Simulation summary

## Ti₂IrAu in P4/mmm
r²SCAN results
Ti 3d orbital occupancy per atom: 2.9
occupied Ti 3d band center relative to the Fermi level: -2.13 eV
Ir 5d orbital occupancy per atom: 7.9
occupied Ir 5d band center relative to the Fermi level: -3.56 eV
Au 5d orbital occupancy per atom: 9.6
occupied Au 5d band center relative to the Fermi level: -5.34 eV

## GdMnGe2O7 in Cmme
r2SCAN+U results
Gd 5d orbital occupancy per atom: 1.1
centroid of the occupied Gd 5d PDOS (E_VBM = 0): -3.10 eV
Gd 4f orbital occupancy per atom: 7.1
centroid of the occupied Gd 4f PDOS (E_VBM = 0): -2.23 eV
Mn 3d orbital occupancy per atom: 4.9
centroid of the occupied Mn 3d PDOS (E_VBM = 0): -3.41 eV